DFT results

We ran r2SCAN+rVV10 on Cs2SrU3Se8 (R3m, rhombohedral) and found that its width of the fully spin-polarized energy window below the VBM is 1.31 eV and its energy of the other spin channel's band edge above the conduction band minimum is 1.12 eV.

We ran r2SCAN+U on SrNpBr6 (R-3, rhombohedral) and found that its width of the fully spin-polarized energy window below the VBM is 0.24 eV and its energy of the other spin channel's band edge above the conduction band minimum is 0.86 eV.

When RbFeTeO6 (P312, trigonal) is calculated with r2SCAN+U, the width of the fully spin-polarized energy window below the VBM is 0.07 eV and the energy of the other spin channel's band edge above the conduction band minimum is 0.43 eV.

When YBi2MnO6 (P1, triclinic) is calculated with r2SCAN+U, the width of the fully spin-polarized energy window below the VBM is 0.50 eV and the energy of the other spin channel's band edge above the conduction band minimum is 0.88 eV.

When NaLi2PdF8 (P2/m, monoclinic) is calculated with r2SCAN, the width of the fully spin-polarized energy window below the VBM is 0.00 eV and the energy of the other spin channel's band edge above the conduction band minimum is 1.27 eV.

When CsAgPuS3 (Cmcm) is calculated with r2SCAN+rVV10, the width of the fully spin-polarized energy window below the VBM is 0.45 eV and the energy of the other spin channel's band edge above the conduction band minimum is 1.32 eV.

We ran r2SCAN on Sr2CaAmO6 (P21/c, monoclinic) and found that its width of the fully spin-polarized energy window below the VBM is 0.86 eV and its energy of the other spin channel's band edge above the conduction band minimum is 1.45 eV.

When MnPdRuO6 (C2/c) is calculated with r2SCAN+U, the width of the fully spin-polarized energy window below the VBM is 0.08 eV and the energy of the other spin channel's band edge above the conduction band minimum is 0.87 eV.

We ran r2SCAN+U on InPuSn2Cl8 (P-1, triclinic) and found that its width of the fully spin-polarized energy window below the VBM is 0.25 eV and its energy of the other spin channel's band edge above the conduction band minimum is 1.34 eV.

When KUPuCl6 (P-31c, trigonal) is calculated with r2SCAN+U, the width of the fully spin-polarized energy window below the VBM is 4.82 eV and the energy of the other spin channel's band edge above the conduction band minimum is 0.55 eV.

When Eu2YbNbO6 (P21/c, monoclinic) is calculated with r2SCAN, the width of the fully spin-polarized energy window below the VBM is 1.19 eV and the energy of the other spin channel's band edge above the conduction band minimum is 0.67 eV.

We ran r2SCAN on La15GdO24 (C2, monoclinic) and found that its width of the fully spin-polarized energy window below the VBM is 0.01 eV and its energy of the other spin channel's band edge above the conduction band minimum is 0.01 eV.

We ran r2SCAN+U on Cs2RbNpBr6 (P21/c, monoclinic) and found that its width of the fully spin-polarized energy window below the VBM is 1.64 eV and its energy of the other spin channel's band edge above the conduction band minimum is 0.77 eV.

We ran r2SCAN+U on VOF (C2) and found that its width of the fully spin-polarized energy window below the VBM is 2.32 eV and its energy of the other spin channel's band edge above the conduction band minimum is 1.43 eV.

We ran r2SCAN on Eu3P3N7 (P2/c, monoclinic) and found that its width of the fully spin-polarized energy window below the VBM is 2.78 eV and its energy of the other spin channel's band edge above the conduction band minimum is 0.62 eV.

We ran r2SCAN+U on NaCr(CO3)2 (R-3, rhombohedral) and found that its width of the fully spin-polarized energy window below the VBM is 0.57 eV and its energy of the other spin channel's band edge above the conduction band minimum is 0.64 eV.